First-principles data

2H-silicon carbide (space group P63mc, #186), +0.8% equibiaxial strain in (11-20) by r2SCAN+D4 -> strain energy per atom 2.203 meV/atom, half-trace of the in-plane stress tensor (compression negative) 4.601 GPa
cubic boron arsenide (space group F-43m, #216), +2.4% equibiaxial strain in (110) by GFN1-xTB (tight binding) -> strain energy per atom 17.11 meV/atom, half-trace of the in-plane stress tensor (compression negative) 8.379 GPa
H-phase AlNTi2, -1% equibiaxial strain in (0001) by PET-MAD-S 1.6 (machine-learned potential) -> strain energy per atom 2.192 meV/atom, half-trace of the in-plane stress tensor (compression negative) -2.647 GPa
zinc-blende ZnS (space group F-43m, #216), -1.2% equibiaxial strain in (001) by SevenNet-0 (machine-learned potential) -> strain energy per atom 1.638 meV/atom, half-trace of the in-plane stress tensor (compression negative) -1.080 GPa
La2O2Se (lanthanum oxyselenide) (space group P-3m1, #164), +2.25% strain applied along the [0001] axis by PET-MAD-S 1.6 (machine-learned potential) -> strain energy per atom 3.205 meV/atom, uniaxial stress σ (positive in tension) 2.399 GPa
tetragonal platinum(II) sulfide, -0.5% strain applied along the [001] axis by optB88-vdW -> strain energy per atom 0.275 meV/atom, uniaxial stress σ (positive in tension) -0.898 GPa
antifluorite rubidium sulfide, under biaxial strain of +1.6% in the (001) plane, other dimensions fixed by MS2 -> strain energy per atom 1.537 meV/atom, half-trace of the in-plane stress tensor (compression negative) 0.638 GPa
ordered Mg0.5Zn0.5Se (space group R-3m, #166), -1.2% strain applied along the [0001] axis by PBE -> strain energy per atom 0.987 meV/atom, uniaxial stress σ (positive in tension) -1.270 GPa
graphite (carbon) (space group P63/mmc, #194), sheared by +3% between the [1-100] and [11-20] axes by LDA -> strain energy per atom 9.870 meV/atom, σ_shear 12.78 GPa
C2HfSi (space group P-4m2, #115), under biaxial strain of +2% in the (001) plane, other dimensions fixed by PET-MAD-S 1.6 (machine-learned potential) -> strain energy per atom 11.97 meV/atom, half-trace of the in-plane stress tensor (compression negative) 7.167 GPa
zinc-blende GaP (space group F-43m), -1.5% biaxial strain in the (001) plane by MACE-MPA-0 (machine-learned potential) -> strain energy per atom 3.565 meV/atom, half-trace of the in-plane stress tensor (compression negative) -1.838 GPa
zinc-blende aluminum phosphide (space group F-43m, #216), +1% equibiaxial strain in (001) by rSCAN -> strain energy per atom 1.755 meV/atom, half-trace of the in-plane stress tensor (compression negative) 1.361 GPa
GaAs (gallium arsenide), -1.5% axial strain along [110] at fixed cross-section by PBE -> strain energy per atom 2.260 meV/atom, uniaxial stress σ (positive in tension) -1.898 GPa
PbFCl-type lanthanum fluorosulfide, +3% equibiaxial strain in (001) by LDA -> strain energy per atom 15.33 meV/atom, half-trace of the in-plane stress tensor (compression negative) 4.264 GPa
zinc-blende boron nitride, +3.6% strain applied along the [001] axis by r2SCAN -> strain energy per atom 17.55 meV/atom, uniaxial stress σ (positive in tension) 27.23 GPa
ZnSe (zinc selenide), -1% equibiaxial strain in (111) by PBEsol -> strain energy per atom 2.227 meV/atom, half-trace of the in-plane stress tensor (compression negative) -1.364 GPa
Ag (silver), sheared by +4.5% between the [110] and [001] axes by PBEsol (remark: doubtful) -> strain energy per atom 3.457 meV/atom
hexagonal sodium phosphide (space group P63/mmc, #194), under biaxial strain of +2% in the (0001) plane, other dimensions fixed by PET-MAD-S 1.6 (machine-learned potential) -> strain energy per atom 4.125 meV/atom, half-trace of the in-plane stress tensor (compression negative) 1.362 GPa
InP (indium phosphide), +3% strain applied along the [001] axis by rev-vdW-DF2 -> strain energy per atom 4.016 meV/atom, uniaxial stress σ (positive in tension) 1.680 GPa
MgGeN2 (magnesium germanium nitride) (space group R-3m, #166), +0.8% strain applied along the [0001] axis by PET-OMAD-S (machine-learned potential) -> strain energy per atom 0.822 meV/atom, uniaxial stress σ (positive in tension) 3.502 GPa
O3-NaO2Rh (space group R-3m, #166), +1% equibiaxial strain in (11-20) by PBE -> strain energy per atom 1.632 meV/atom, half-trace of the in-plane stress tensor (compression negative) 2.271 GPa
BGaNP (space group P3m1, #156), +1.2% equibiaxial strain in (0001) by MACE-MPA-0+D3(BJ) (machine-learned potential) -> strain energy per atom 2.662 meV/atom, half-trace of the in-plane stress tensor (compression negative) 2.968 GPa
BaMg2Sb2 (space group P-3m1, #164), +1.6% equibiaxial strain in (0001) by PBEsol -> strain energy per atom 3.987 meV/atom, half-trace of the in-plane stress tensor (compression negative) 1.244 GPa
zinc-blende AlAs (space group F-43m), +1.6% biaxial strain in the (111) plane, other dimensions held by GFN1-xTB (tight binding) -> strain energy per atom 5.012 meV/atom, half-trace of the in-plane stress tensor (compression negative) 2.273 GPa
Ti (space group P6/mmm), +1% uniaxial strain along [1-100], other dimensions held by PET-OMAD-S (machine-learned potential) -> strain energy per atom 0.959 meV/atom, uniaxial stress σ (positive in tension) 1.877 GPa
rhombohedral antimony, -0.75% equibiaxial strain in (10-10) by PBEsol -> strain energy per atom 0.732 meV/atom, half-trace of the in-plane stress tensor (compression negative) -0.495 GPa
cassiterite (tin dioxide), -0.5% strain applied along the [001] axis by AM05 -> strain energy per atom 0.278 meV/atom, uniaxial stress σ (positive in tension) -1.437 GPa
rock-salt lead selenide, +1.5% equibiaxial strain in (001) by WC -> strain energy per atom 5.353 meV/atom, half-trace of the in-plane stress tensor (compression negative) 2.038 GPa
ordered Ga0.5Al0.5P (space group P-4m2, #115), +1.2% equibiaxial strain in (110) by GFN1-xTB (tight binding) -> strain energy per atom 1.953 meV/atom, half-trace of the in-plane stress tensor (compression negative) 1.192 GPa
Y2C (diyttrium carbide) (space group R-3m, #166), +4.5% equibiaxial strain in (0001) by PET-OMat-S (machine-learned potential) -> strain energy per atom 42.66 meV/atom, half-trace of the in-plane stress tensor (compression negative) 6.328 GPa
ordered Sc0.5In0.5N (space group P4/mmm, #123), sheared by +1.2% between the [001] and [110] axes by PET-MAD-S 1.6 (machine-learned potential) -> strain energy per atom 0.757 meV/atom, σ_shear 1.650 GPa
GeSSeSn (space group R3m, #160), -1.5% equibiaxial strain in (0001) by RPBE -> strain energy per atom 2.658 meV/atom, half-trace of the in-plane stress tensor (compression negative) -1.091 GPa